DFT results

DFT (r2SCAN) run on LaAl₃(BO₃)₄ (R32, No. 155), at 600 K finished: lattice thermal conductivity (κl) along [100] = 5.2 W/m·K, lattice thermal conductivity along [010] = 5.2 W/m·K, phonon thermal conductivity parallel to c = 4.4 W/m·K
r2SCAN+U run on SrCo₂(PO₄)₂ (P1̄, No. 2), at 300 K finished: lattice thermal conductivity (κl) along [100] = 2.5 W/m·K, lattice thermal conductivity along [010] = 2.1 W/m·K, phonon thermal conductivity parallel to c = 2.1 W/m·K
DFT (r2SCAN) run on alpha-Tb₂S₃, at 600 K finished: κL = 1.4 W/m·K, isotopically pure lattice thermal conductivity = 1.4 W/m·K, κL at 100 nm grain size = 1.2 W/m·K, phonon thermal diffusivity = 0.73 mm²/s, isochoric heat capacity per unit volume = 1.86 MJ/(m³ K), specific-heat-weighted anharmonic phonon linewidth in percent of frequency = 4.7
r2SCAN+rVV10 run on Ba4SiAs4 (P-43n), at 600 K finished: κL = 0.82 W/m·K, isotopically pure lattice thermal conductivity = 0.82 W/m·K, κL at 100 nm grain size = 0.65 W/m·K, phonon thermal diffusivity = 0.66 mm²/s, isochoric heat capacity per unit volume = 1.25 MJ/(m³ K), specific-heat-weighted anharmonic phonon linewidth in percent of frequency = 4.5
r2SCAN+U run on CoSbAsO₆ (P3̄1c, No. 163), at 600 K finished: κL = 5.5 W/m·K, isotopically pure lattice thermal conductivity = 5.5 W/m·K, κL at 100 nm grain size = 4.2 W/m·K, phonon thermal diffusivity = 1.6 mm²/s, isochoric heat capacity per unit volume = 3.49 MJ/(m³ K), specific-heat-weighted anharmonic phonon linewidth in percent of frequency = 2.5
DFT (r2SCAN) run on ThTi₂O₆ (C2/c, No. 15), at 300 K finished: lattice thermal conductivity (κl) along [100] = 3.7 W/m·K, lattice thermal conductivity along [010] = 4.0 W/m·K, phonon thermal conductivity parallel to c = 5.5 W/m·K
DFT (r2SCAN) run on wurtzite-derived MgGeN₂, at 600 K finished: lattice thermal conductivity (κl) along [100] = 27 W/m·K, lattice thermal conductivity along [010] = 28 W/m·K, phonon thermal conductivity parallel to c = 29 W/m·K
DFT (r2SCAN) run on Gd₂WO₆ (P2₁2₁2₁, No. 19), at 600 K finished: lattice thermal conductivity (κl) along [100] = 1.8 W/m·K, lattice thermal conductivity along [010] = 1.8 W/m·K, phonon thermal conductivity parallel to c = 1.9 W/m·K
DFT (r2SCAN) run on MgCr2S4 (Fd-3m), at 600 K finished: κL = 9.5 W/m·K, isotopically pure lattice thermal conductivity = 9.6 W/m·K, κL at 100 nm grain size = 5.6 W/m·K, phonon thermal diffusivity = 4.5 mm²/s, isochoric heat capacity per unit volume = 2.12 MJ/(m³ K), specific-heat-weighted anharmonic phonon linewidth in percent of frequency = 1.1
DFT (r2SCAN) run on NaBa₃RuO₆ (R3̄c, No. 167), at 600 K finished: lattice thermal conductivity (κl) along [100] = 2.1 W/m·K, lattice thermal conductivity along [010] = 2.1 W/m·K, phonon thermal conductivity parallel to c = 2.3 W/m·K
DFT (r2SCAN) run on WAl4 (Cm), at 600 K (remark: metallic, and in good metals electrons carry most of the heat; the lattice part leaves out scattering by electrons, so may be too high) finished: κL = 2.4 W/m·K, isotopically pure lattice thermal conductivity = 2.4 W/m·K, κL at 100 nm grain size = 2.0 W/m·K, phonon thermal diffusivity = 0.96 mm²/s, isochoric heat capacity per unit volume = 2.53 MJ/(m³ K), specific-heat-weighted anharmonic phonon linewidth in percent of frequency = 3.3
r2SCAN+U run on NiO (Fm3̄m, No. 225), at 300 K finished: κL = 42 W/m·K, isotopically pure lattice thermal conductivity = 44 W/m·K, κL at 100 nm grain size = 18 W/m·K, phonon thermal diffusivity = 11 mm²/s, isochoric heat capacity per unit volume = 3.66 MJ/(m³ K), specific-heat-weighted anharmonic phonon linewidth in percent of frequency = 1.3 [experiment: thermal conductivity 0.4 W/(cm K) (273 K)]
DFT (r2SCAN) run on CrSi₂ (Fddd, No. 70), at 600 K finished: lattice thermal conductivity (κl) along [100] = 14 W/m·K, lattice thermal conductivity along [010] = 11 W/m·K, phonon thermal conductivity parallel to c = 15 W/m·K
r2SCAN+rVV10 run on ZnInAlTeSe₃ (P1, No. 1), at 300 K finished: lattice thermal conductivity (κl) along [100] = 5.7 W/m·K, lattice thermal conductivity along [010] = 5.6 W/m·K, phonon thermal conductivity parallel to c = 6.0 W/m·K
DFT (r2SCAN) run on M′-NdTaO₄, at 600 K finished: κL = 3.7 W/m·K, isotopically pure lattice thermal conductivity = 3.7 W/m·K, κL at 100 nm grain size = 2.9 W/m·K, phonon thermal diffusivity = 1.3 mm²/s, isochoric heat capacity per unit volume = 2.90 MJ/(m³ K), specific-heat-weighted anharmonic phonon linewidth in percent of frequency = 4.0
r2SCAN+rVV10 run on Ba₂Se₃ (Cmc2₁, No. 36), at 300 K finished: lattice thermal conductivity (κl) along [100] = 0.70 W/m·K, lattice thermal conductivity along [010] = 0.58 W/m·K, phonon thermal conductivity parallel to c = 0.77 W/m·K